Calculated properties

clean (100) face of TiN versus amorphous Si3N4 carrying 4.3 NH2 and 4.3 NH groups per square nanometer, initial uptake of bis(ethylcyclopentadienyl)ruthenium after the inhibitor 1,2,4-triazole (100 Pa; a layer with a one-molecule gap in each cell wherever it stays), precursor at 10 Pa; transition-state theory on optB88-vdW//r2SCAN+rVV10 (no better than guessing on published processes) (remark: r2SCAN+rVV10 missed its lab check on sticking probabilities; first steps on ideal surfaces, not a film's selectivity; one patch of a glass that a learned potential made; the slab has a lower form; this approach missed its lab check on selectivity; uptake on Si3N4 is rough; uptake on TiN(100) may be too low); log10 of the uptake rate on TiN(100) over that on Si3N4 (150 °C) -39.3; log10 of the uptake rate on TiN(100) over that on Si3N4 (250 °C) -31.7; log10 of the uptake rate on TiN(100) over that on Si3N4 (350 °C) -22.9
isolated neutral B–N atom pair, lowest electronic state found, the interaction energy over the bare nuclei's repulsion; scalar-relativistic r2SCAN (remark: not checked against measurements); screening function (0.05 Å apart) 0.731; screening function (0.07 Å apart) 0.658; screening function (0.1 Å apart) 0.569; screening function (0.125 Å apart) 0.507; screening function (0.15 Å apart) 0.451; screening function (0.2 Å apart) 0.355
otherwise H-covered 4H-SiC(0001), reaction SiCl3CH3(g) → SiCl2CH3* + Cl* (dissociative adsorption) at two neighbouring top atoms (bare Si and bare Si), 0.98 nm² cell; r2SCAN+rVV10 (remark: this method missed its lab check on barriers; a spin crossing wasn't calculated); reverse barrier 2.47 eV
amorphous SiO2 surface bearing 4.1 OH groups per nm², reaction RuCpEt(CO)2 → Ru(C5H5)Et(CO)* + CO (RuCpEt(CO)2 = dicarbonyl(cyclopentadienyl)(ethyl)ruthenium), 1.45 nm² cell, gas at 10 Pa; transition-state theory on rev-vdW-DF2//r2SCAN+rVV10 (remark: this method missed its lab check on sticking probabilities; one patch of a glass that a learned potential made; the slab has a lower form; with estimated vibrations); log10 of the net rate per site in s⁻¹, ignoring competing reactions (150 °C) -18.0; log10 of the net rate per site in s⁻¹, ignoring competing reactions (250 °C) -14.7; log10 of the net rate per site in s⁻¹, ignoring competing reactions (350 °C) -12.5; log10 of the net rate per site in s⁻¹, ignoring competing reactions (450 °C) -10.9
amorphous TiO2 surface bearing 4.1 OH groups per nm², reaction [C6H6N]* + Ru(tmm)(CO)3 → [C6H6N]Ru(tmm)(CO)2* + CO (Ru(tmm)(CO)3 = tricarbonyl(trimethylenemethane)ruthenium) at a full inhibitor layer of aniline (bound by aniline + OH* → C6H6N* + H2O; 2.7 per nm²), less one molecule per cell,, 1.46 nm² cell; HSE06-D3(BJ)//r2SCAN+rVV10 (remark: not checked against measurements; one patch of a glass that a learned potential made); reaction energy (from the separated reactants to the adsorbed products) 0.23 eV; reaction energy (from the separated reactants to the separated products) 0.37 eV
loss of PF3 from gas-phase IrH(PF3)⁺ to form IrH⁺; ωB97M-V//ωB97X-D3(BJ) (remark: not checked against measurements; includes a large, rough spin-orbit shift); dissociation energy at 0 K 3.02 eV
Si, C-F pair (C_{i}–F_{i}), charge -1, Cs symmetry, local vibrational mode: the highest of 3 found about its light atoms; RPBE at r2SCAN's lattice (remark: further local modes may be missing); harmonic wavenumber (64-site cell, one k-point) 955 cm-1
a free-standing (001) film of 6 cation layers cut from tetragonal (P42/nmc) Hf0.5Zr0.5O2, indexed on a 3.6 × 3.6 × 5.2 Å cell, Hf and Zr in alternate planes, with 2 NH3 taken up on each face per 26 Å² cell; HSE06 on r2SCAN+rVV10 geometries (remark: not checked against measurements; it may have no barrier to the lower form; sensitive to the arrangement of H; only metastable); magnitude of the difference between its faces' vacuum levels 0.00 eV; change in ionisation energy from the bare film (from the bulk band edge, mean of both faces) -3.62 eV
low-density amorphous InGaZnO4 (5.53 g/cm³), O atom (bonded to 2 In and 2 Zn; 2.95 Å from the defect) at an O vacancy holding one H (charge -1; as H on metal; the missing O was bonded to 1 In and 2 Ga; nearest metals Ga at 1.6 Å, In at 2.3 Å, Ga at 2.6 Å, Zn at 3.5 Å and Ga at 3.5 Å); r2SCAN meta-GGA (remark: such values missed their lab check; a learned potential made the glass; metals trap two of the electrons, and in HSE06 such forms are almost never as stable as charge +1; includes a lasting rearrangement of the glass); quadrupole coupling C_Q of ¹⁷O -4.13 MHz; field-gradient asymmetry η 0.33
gaseous SiClBr2, name: dibromochlorosilyl radical; ωB97X-D3(BJ); zero-point energy 0.117 eV
gaseous CoBr3⁻, anion of: cobalt tribromide; ωB97M-V//ωB97X-D3(BJ); ground-state spin multiplicity 4
gas-phase reaction AlH2Ph → AlH2 + Ph; a collision-limit estimate on PBE0-D3(BJ) (remark: not checked against measurements); log10 of an upper bound on the high-pressure rate constant in s⁻¹ (200 °C) -22.7; log10 of an upper bound on the high-pressure rate constant in s⁻¹ (300 °C) -15.6; log10 of an upper bound on the high-pressure rate constant in s⁻¹ (400 °C) -10.6